Simulation summary

Within DFT-r2SCAN, NdNiSn (space group Pnma) is found to have a bare plasma frequency ω_pl of 2.77 eV, a √⟨v_F²⟩ of 2.81 ×10⁵ m/s, an electrical resistivity times electron MFP of 19.4 ×10⁻¹⁶ Ω m², a smallest intraband plasma frequency of 2.40 eV, a Drude plasma energy (maximum over directions) of 3.38 eV and a product of resistivity and electron mean free path along the most favourable axis of 12.5 ×10⁻¹⁶ Ω m².
Within DFT-r2SCAN, La5RhAu2 (space group Pbam) is found to have a bare plasma frequency ω_pl of 2.30 eV, a √⟨v_F²⟩ of 2.49 ×10⁵ m/s, an electrical resistivity times electron MFP of 25.3 ×10⁻¹⁶ Ω m², a smallest intraband plasma frequency of 2.02 eV, a Drude plasma energy (maximum over directions) of 2.60 eV and a product of resistivity and electron mean free path along the most favourable axis of 20.1 ×10⁻¹⁶ Ω m².
Within DFT-r2SCAN, NiSbP (space group P2₁/c) is found to have a bare plasma frequency ω_pl of 3.36 eV, a √⟨v_F²⟩ of 4.43 ×10⁵ m/s, an electrical resistivity times electron MFP of 20.9 ×10⁻¹⁶ Ω m², a smallest intraband plasma frequency of 3.00 eV, a Drude plasma energy (maximum over directions) of 3.74 eV and a product of resistivity and electron mean free path along the most favourable axis of 18.8 ×10⁻¹⁶ Ω m².
Within DFT-r2SCAN, MgNi2RuC (space group P4/mmm) is found to have a bare plasma frequency ω_pl of 1.47 eV, a √⟨v_F²⟩ of 3.11 ×10⁵ m/s, an electrical resistivity times electron MFP of 81.1 ×10⁻¹⁶ Ω m², a smallest intraband plasma frequency of 1.31 eV, a Drude plasma energy (maximum over directions) of 1.73 eV and a product of resistivity and electron mean free path along the most favourable axis of 60.1 ×10⁻¹⁶ Ω m².
Within DFT-r2SCAN, MnRu3Al4 (space group I4/mmm) is found to have a bare plasma frequency ω_pl of 4.69 eV, a √⟨v_F²⟩ of 6.52 ×10⁵ m/s, an electrical resistivity times electron MFP of 15.0 ×10⁻¹⁶ Ω m², a smallest intraband plasma frequency of 4.59 eV, a Drude plasma energy (maximum over directions) of 4.89 eV and a product of resistivity and electron mean free path along the most favourable axis of 13.9 ×10⁻¹⁶ Ω m².
Within DFT-r2SCAN, W2Rh3Pt3 (space group Pm) is found to have a bare plasma frequency ω_pl of 3.18 eV, a √⟨v_F²⟩ of 2.43 ×10⁵ m/s, an electrical resistivity times electron MFP of 14.5 ×10⁻¹⁶ Ω m², a smallest intraband plasma frequency of 3.01 eV, a Drude plasma energy (maximum over directions) of 3.28 eV and a product of resistivity and electron mean free path along the most favourable axis of 13.0 ×10⁻¹⁶ Ω m².
Y₃Ni₄In₂ (space group C2/m) was studied in DFT-r2SCAN, where its bare plasma frequency ω_pl equals 3.38 eV, its √⟨v_F²⟩ equals 3.55 ×10⁵ m/s, its electrical resistivity times electron MFP equals 17.0 ×10⁻¹⁶ Ω m², its smallest intraband plasma frequency equals 2.45 eV, its Drude plasma energy (maximum over directions) equals 4.31 eV and its product of resistivity and electron mean free path along the most favourable axis equals 11.5 ×10⁻¹⁶ Ω m².
Pt5Ga (space group Cmmm) was studied in DFT-r2SCAN, where its bare plasma frequency ω_pl equals 4.62 eV, its √⟨v_F²⟩ equals 3.83 ×10⁵ m/s, its electrical resistivity times electron MFP equals 10.2 ×10⁻¹⁶ Ω m², its smallest intraband plasma frequency equals 4.07 eV, its Drude plasma energy (maximum over directions) equals 5.13 eV and its product of resistivity and electron mean free path along the most favourable axis equals 8.50 ×10⁻¹⁶ Ω m².
Sc2NiPt (space group Amm2) was studied in DFT-r2SCAN, where its bare plasma frequency ω_pl equals 4.57 eV, its √⟨v_F²⟩ equals 4.36 ×10⁵ m/s, its electrical resistivity times electron MFP equals 10.8 ×10⁻¹⁶ Ω m², its smallest intraband plasma frequency equals 3.30 eV, its Drude plasma energy (maximum over directions) equals 5.44 eV and its product of resistivity and electron mean free path along the most favourable axis equals 8.29 ×10⁻¹⁶ Ω m².
NiCuZn₂ (space group P4/mmm) was studied in DFT-r2SCAN, where its bare plasma frequency ω_pl equals 7.39 eV, its √⟨v_F²⟩ equals 7.95 ×10⁵ m/s, its electrical resistivity times electron MFP equals 8.23 ×10⁻¹⁶ Ω m², its smallest intraband plasma frequency equals 6.60 eV, its Drude plasma energy (maximum over directions) equals 8.75 eV and its product of resistivity and electron mean free path along the most favourable axis equals 6.64 ×10⁻¹⁶ Ω m².
Within DFT-r2SCAN, HfTiMnFe (space group F-43m) is found to have a bare plasma frequency ω_pl of 5.71 eV, a √⟨v_F²⟩ of 4.60 ×10⁵ m/s, an electrical resistivity times electron MFP of 7.46 ×10⁻¹⁶ Ω m² and a degree of transport spin polarisation of 27 %.
Within DFT-r2SCAN, Sc₂PtGa₃ (space group P3m1) is found to have a bare plasma frequency ω_pl of 2.98 eV, a √⟨v_F²⟩ of 3.35 ×10⁵ m/s, an electrical resistivity times electron MFP of 20.4 ×10⁻¹⁶ Ω m², a smallest intraband plasma frequency of 2.53 eV, a Drude plasma energy (maximum over directions) of 3.19 eV and a product of resistivity and electron mean free path along the most favourable axis of 18.0 ×10⁻¹⁶ Ω m².
Within DFT-r2SCAN, EuAl₄ (space group I4/mmm) is found to have a bare plasma frequency ω_pl of 3.89 eV, a √⟨v_F²⟩ of 6.30 ×10⁵ m/s, an electrical resistivity times electron MFP of 22.4 ×10⁻¹⁶ Ω m², a smallest intraband plasma frequency of 2.90 eV, a Drude plasma energy (maximum over directions) of 4.30 eV and a product of resistivity and electron mean free path along the most favourable axis of 19.3 ×10⁻¹⁶ Ω m².
Within DFT-r2SCAN, Sr3Cu2Sn4 (space group C2/m) is found to have a bare plasma frequency ω_pl of 3.19 eV, a √⟨v_F²⟩ of 4.88 ×10⁵ m/s, an electrical resistivity times electron MFP of 26.8 ×10⁻¹⁶ Ω m², a smallest intraband plasma frequency of 1.92 eV, a Drude plasma energy (maximum over directions) of 3.67 eV and a product of resistivity and electron mean free path along the most favourable axis of 19.7 ×10⁻¹⁶ Ω m².
Ta5W4Mn (space group P4/mmm) was studied in DFT-r2SCAN, where its bare plasma frequency ω_pl equals 6.56 eV, its √⟨v_F²⟩ equals 7.09 ×10⁵ m/s, its electrical resistivity times electron MFP equals 8.97 ×10⁻¹⁶ Ω m², its smallest intraband plasma frequency equals 5.42 eV, its Drude plasma energy (maximum over directions) equals 7.06 eV and its product of resistivity and electron mean free path along the most favourable axis equals 7.68 ×10⁻¹⁶ Ω m².
Mg₂RhBi (space group P4/mmm) was studied in DFT-r2SCAN, where its bare plasma frequency ω_pl equals 6.88 eV, its √⟨v_F²⟩ equals 10.4 ×10⁵ m/s, its electrical resistivity times electron MFP equals 12.2 ×10⁻¹⁶ Ω m², its smallest intraband plasma frequency equals 5.60 eV, its Drude plasma energy (maximum over directions) equals 7.43 eV and its product of resistivity and electron mean free path along the most favourable axis equals 11.3 ×10⁻¹⁶ Ω m².
Within DFT-r2SCAN, La₅Au₃ (space group C2/m) is found to have a bare plasma frequency ω_pl of 1.88 eV, a √⟨v_F²⟩ of 1.94 ×10⁵ m/s, an electrical resistivity times electron MFP of 29.6 ×10⁻¹⁶ Ω m², a smallest intraband plasma frequency of 1.72 eV, a Drude plasma energy (maximum over directions) of 2.13 eV and a product of resistivity and electron mean free path along the most favourable axis of 23.6 ×10⁻¹⁶ Ω m².
V2RuGe (space group Ama2) was studied in DFT-r2SCAN, where its bare plasma frequency ω_pl equals 4.05 eV, its √⟨v_F²⟩ equals 3.91 ×10⁵ m/s, its electrical resistivity times electron MFP equals 12.0 ×10⁻¹⁶ Ω m², its smallest intraband plasma frequency equals 3.54 eV, its Drude plasma energy (maximum over directions) equals 4.32 eV and its product of resistivity and electron mean free path along the most favourable axis equals 10.4 ×10⁻¹⁶ Ω m².
Within DFT-r2SCAN, Ca2Ag5Zn2 (space group P4/mmm) is found to have a bare plasma frequency ω_pl of 5.94 eV, a √⟨v_F²⟩ of 8.69 ×10⁵ m/s, an electrical resistivity times electron MFP of 13.0 ×10⁻¹⁶ Ω m², a smallest intraband plasma frequency of 4.74 eV, a Drude plasma energy (maximum over directions) of 6.46 eV and a product of resistivity and electron mean free path along the most favourable axis of 11.4 ×10⁻¹⁶ Ω m².
Within DFT-r2SCAN, Sc₈AsTe₄Se₃ (space group R-3m) is found to have a bare plasma frequency ω_pl of 2.84 eV, a √⟨v_F²⟩ of 3.90 ×10⁵ m/s, an electrical resistivity times electron MFP of 25.9 ×10⁻¹⁶ Ω m², a smallest intraband plasma frequency of 1.99 eV, a Drude plasma energy (maximum over directions) of 3.19 eV and a product of resistivity and electron mean free path along the most favourable axis of 21.0 ×10⁻¹⁶ Ω m².
Within DFT-r2SCAN, Hf₃Pt₁₂In (space group P4/mmm) is found to have a bare plasma frequency ω_pl of 2.51 eV, a √⟨v_F²⟩ of 3.71 ×10⁵ m/s, an electrical resistivity times electron MFP of 31.3 ×10⁻¹⁶ Ω m², a smallest intraband plasma frequency of 2.25 eV, a Drude plasma energy (maximum over directions) of 2.62 eV and a product of resistivity and electron mean free path along the most favourable axis of 28.7 ×10⁻¹⁶ Ω m².
Within DFT-r2SCAN, Sc₄PtCu₂Zn (space group R-3m) is found to have a bare plasma frequency ω_pl of 3.90 eV, a √⟨v_F²⟩ of 4.27 ×10⁵ m/s, an electrical resistivity times electron MFP of 14.3 ×10⁻¹⁶ Ω m², a smallest intraband plasma frequency of 3.88 eV, a Drude plasma energy (maximum over directions) of 3.91 eV and a product of resistivity and electron mean free path along the most favourable axis of 14.2 ×10⁻¹⁶ Ω m².
Within DFT-r2SCAN, Fe3Pt4Cu2 (space group C2/m) is found to have a bare plasma frequency ω_pl of 4.81 eV, a √⟨v_F²⟩ of 5.55 ×10⁵ m/s, an electrical resistivity times electron MFP of 15.1 ×10⁻¹⁶ Ω m², a smallest intraband plasma frequency of 4.52 eV, a Drude plasma energy (maximum over directions) of 5.15 eV and a product of resistivity and electron mean free path along the most favourable axis of 13.6 ×10⁻¹⁶ Ω m².
Within DFT-r2SCAN, GdTi6Sn4 (space group R-3m) is found to have a bare plasma frequency ω_pl of 2.49 eV, a √⟨v_F²⟩ of 2.91 ×10⁵ m/s, an electrical resistivity times electron MFP of 25.0 ×10⁻¹⁶ Ω m², a smallest intraband plasma frequency of 1.84 eV, a Drude plasma energy (maximum over directions) of 2.76 eV and a product of resistivity and electron mean free path along the most favourable axis of 21.3 ×10⁻¹⁶ Ω m².